Simulation summary

At the r2SCAN level, sulvanite-type Cu3NbS4 shows a hole mass in the heaviest direction of 0.98 mₑ, a holes' distance to the next band at their edge of 0.00 eV, an electrons' least distance to the next band, among the states near their edge of 0.54 eV and a holes' least distance to the next band, among the states near their edge of 0.00 eV. According to r2SCAN+rVV10, Bi3FISn (space group #164) has a formation energy of -0.7 eV/atom. According to r2SCAN, α-quartz SiO2 (space group P3221) has a magnetic moment of 0.0 μB/atom. At the r2SCAN with independent particles and HSE06's gap, where absorption reaches 1 per μm level, Ca2Al3O6 (space group I-43m) (remark: by direct transitions alone, 0.21 eV above the indirect gap) shows a photon energy at which absorption reaches 1 per μm of 2.00 eV. According to r2SCAN, BiDyO3 (space group #161) has a volume of 16 Å³/atom. According to r2SCAN, Cs2KAsO4 (space group Imm2) has a volume of 23 Å³/atom. According to r2SCAN+rVV10, Ge2O8Pb2Th (space group #166) has a lowest optical vibration at Γ of -137 cm⁻¹ and a highest vibration at Γ, with the longitudinal shift of 892 cm⁻¹. At the PBEsol with the coupling to phonons level, CaLaSi4 (space group #191) shows a Sommerfeld coefficient γ of 11.22 mJ/(mol K²).